SnGeSi2O8 (space group #71), pressurized to 9 GPa by DFT (PBEsol) => hole effective mass (harmonic mean over directions) 1.265 m0